Computed values

| formula | symmetry | system | method | remark | highest zone-center phonon frequency [cm⁻¹] |
|---|---|---|---|---|---|
| In4ZnSiN6 | Cm, No. 8 | - | SevenNet-0 (machine-learned potential) | without LO-TO splitting | 727 |
| Zr4Nb2CN5 | Pm | - | SevenNet-l3i5 (machine-learned potential) | without LO-TO splitting | 604 |
| ordered W0.5Mo0.5Se2 | Pmmn, No. 59 | under uniaxial strain of +0.5% in the [010] direction | MACE-MPA-0+D3(BJ) (machine-learned potential) | without LO-TO splitting | 321 |
| LaAl6 | Pm-3m | - | GGA-PBEsol | without LO-TO splitting | 587 |